Computed values

Task: estimate the hybrid DFT (HSE06) result for a N–vacancy defect pair (N(O)–V(La)) in hexagonal La2O3 (space group #164) (remark: N_O–v_La(+4) may not be converged).
Answer: (+4/+2) defect level above the top of the valence band 1.63 eV and (+4/+2) defect level below the bottom of the conduction band 3.68 eV

Q: What does r²SCAN with HSE06 band edges give for a Cu-on-Zn antisite defect in copper zinc gallium selenide (CuZnGaSe3) (space group #8)?
A: The unpaired electron number in the q = 0 state is 1 and the unpaired electron number in the q = -1 state is 0.00.

Q: What does hybrid DFT (HSE06) give for the Cd2GeP4(001) surface (space group #62) (2 P termination above 2 Cd, from the bulk band edges)?
A: The ionization energy is 5.1 eV.

Task: estimate the DFT (r2SCAN) result for the (110) surface of Co (space group Fm-3m) (ending in half a plane of Co over Co).
Answer: average surface stress (f_xx + f_yy)/2 (positive in tension) 2.2 N/m

Q: What does hybrid DFT (HSE06) give for He migration by the interstitial mechanism in Y2O3 (space group Ia-3) (bixbyite, charge 0)?
A: The three-dimensional migration energy is 0.82 eV.

Task: estimate the r²SCAN with HSE06 band edges result for K on Ba's site in Ba4PtTi2O10 (space group Cmce) (site 8f at 0 0.23 0.1) (remark: further charges may be stable).
Answer: luminescence band width at 300 K for capture of an electron by the defect with charge 0 0.58 eV

Task: estimate the hybrid DFT (HSE06) result for a (001) slab of iron silicide (FeSi2) (space group #64) (2 Si termination above 2 Fe, from the bulk band edges).
Answer: EA 3.4 eV

Task: estimate the r²SCAN+rVV10 with HSE06 band edges result for interstitial Cu in chalcopyrite CuGaTe2 (space group I-42d) (in the growth that favours it most).
Answer: formation energy with the Fermi level at midgap 1.52 eV

Task: estimate the DFT (r2SCAN) result for the (31-1) surface of Sc2Ti2N3 (space group C2/m) (ending in Ti over Sc2N3).
Answer: γ_surf 1.5 J/m²

Q: What does DFT (r2SCAN) give for a (111) slab of MgAl7 intermetallic (space group #225) (MgAl3 termination above 4 Al)?
A: The workfunction is 3.8 eV.

Q: What does hybrid DFT (HSE06) give for La on Zr's site next to P on Si's site in ZrSiO4 (space group I41/amd) (remark: shallow levels aren't counted)?
A: The most positive stable charge state is 1 e and the most negative thermodynamically stable charge state is -2 e.

Q: What does hybrid DFT (HSE06) give for a Se-on-Cd antisite defect in Cd4Te3Se (space group #25) (Wyckoff position 1a (0, 0, 0)) (remark: further charges may be stable)?
A: The (+2/+1) defect level above the top of the valence band is 0.03 eV, the (+2/+1) defect level below the bottom of the conduction band is 1.36 eV, the (+1/0) defect level above the top of the valence band is 0.28 eV, the (+1/0) defect level below the bottom of the conduction band is 1.12 eV, the (0/-2) defect level above the top of the valence band is 1.35 eV and the (0/-2) defect level below the bottom of the conduction band is 0.05 eV.